Crystal; System; Functional; Internuclear distance of the scissile Ge–H bond to the leaving group [Å]; Magnitude of the imaginary vibrational frequency [1/cm]; Interatomic distance r(Ge-O) for the developing bond [Å]; Attack angle relative to the bond to the leaving group [°]
transition state in the aqueous oxidation of the Ge-H bond of GeH(GeH3)2-H (a cluster model of germanium) by H2O2; "1 further explicit water, etchant at 1 mol/L, one-step oxidation; at this point: Ge-O forms, H-O forms, Ge-H breaks and O-O breaks"; B3LYP-D4/C-PCM; 1.684; 857; 2.947; 8